Calculated properties

- CoZrHfAs [P2$_1$/m, #11], (100) face, 9.9 Å thick film: HSE06 calculated band gap 0.00 eV
- ordered Cu$_5$Hg$_2$Al$_{0.5}$Ga$_{0.5}$ [Cmmm, #65]: mBEEF calculated band gap 0.00 eV
- CuLa$_3$O$_6$, slab model of the (110) surface, film thickness ~10 Å, plane indexed on the ordered lattice, Se replacing the outermost O atoms: HSE06 calculated band gap 1.17 eV
- Al$_6$Ta, slab model of the (101) surface, roughly 8 Å in thickness, a {771} face of the cubic parent, outermost aluminum substituted with gallium: HSEsol calculated band gap 0.00 eV
- Zn$_2$CuMgSe$_4$ [I$\bar{4}$2m, #121], (100) face, 14.0 Å thick film: r2SCAN calculated band gap 0.00 eV
- wurtzite HgTe: r2SCAN calculated band gap 0.00 eV; vs measured: HgTe (F-43m): band gap = 0.0 eV (300 K)
- AlLa$_2$Si [Amm2, #38], (010) face, 4.5 Å thick film: HISS+SOC calculated band gap 0.00 eV
- Sr$_2$Sb$_2$Te [I4/mmm, #139], (100) face, 4.3 Å thick film: r2SCAN+SOC calculated band gap 0.68 eV
- ordered Mg$_{0.5}$Zn$_{0.5}$WO$_4$ [P2, #3]: DD-RSH-CAM calculated band gap 5.69 eV
- Rb$_2$SiH$_5$F [I4mm, #107], (100) face, 5.7 Å thick film: HSE06 calculated band gap 3.60 eV
- AuPt$_4$ [I4/m, #87], (101) face, 10.0 Å thick film: HSE06 calculated band gap 0.00 eV
- AlInNSb [P3m1, #156], (11$\bar{2}$0) face, 7.8 Å thick film: r2SCAN calculated band gap 0.19 eV
- NpAs$_2$ [P4/nmm, #129], (100) face, 9.8 Å thick film: LDA calculated band gap 0.00 eV
- Cs3RbPt2Bi4 [Amm2]: HSE06 calculated band gap 0.95 eV
- TaMo3S4Se4 [Pm], sheet, 1 layer: HSE06+D3(BJ) calculated band gap 0.00 eV
- Ni$_3$Fe$_4$ [R3m, #160], (11$\bar{2}$0) face, 6.2 Å thick film: r2SCAN calculated band gap 0.00 eV
- AlRhRuTi [F$\bar{4}$3m, #216], (110) face, 8.5 Å thick film: r2SCAN calculated band gap 0.00 eV
- Cu2CdSiS3Se [Cm], (010) surface, 11.6 Å film: HISS calculated band gap 2.95 eV
- BaRh4Sn6 [I-42m]: HSE12s calculated band gap 0.00 eV
- SnSrBa$_2$Te$_4$ [Amm2, #38]: HSE06 calculated band gap 1.46 eV
- ZnSiO$_3$ [Ibam, #72]: PBEsol (remark: doubtful: the cells may differ in a second way, such as a distortion that only some of them made, so their differences needn't come from the stated change) calculated band gap 3.43 eV
- MoV$_8$ [I4/mmm, #139], (100) face, 8.9 Å thick film: HSE06 calculated band gap 0.00 eV
- Ni$_5$Pd$_4$Fe$_4$, slab model of the (100) surface, ca. 9 Å thick, in the ordered crystal's own setting: HISS calculated band gap 0.00 eV
- ordered Sr$_{0.5}$Ca$_{0.5}$Pt$_3$Ga$_2$ [P6/mmm, #191]: HSE06 calculated band gap 0.00 eV